Mg<sub>5</sub>O<sub>4</sub>F<sub>2</sub> (P-3m1) by r2SCAN → volume 9.9 Å³ per atom
Na<sub>3</sub>Cd<sub>2</sub>SbO<sub>6</sub> (C2/m) by r2SCAN → formation energy -1.67 eV per atom
α-Ga2O3 (R-3c), interstitial H by a hydrogen-like model (on r2SCAN's band mass) (remark: a hydrogen-like estimate) → interstitial hydrogen's donor level below the conduction-band bottom, by HSE06 0.02 eV, defect's deepest level by HSE06, from the nearer band edge 0.02 eV
radium tin oxide (Ra<sub>3</sub>SnO) (P6<sub>3</sub>/mmc), (10-11) slab by r2SCAN (remark: may be polar) → surface energy 0.43 J/m²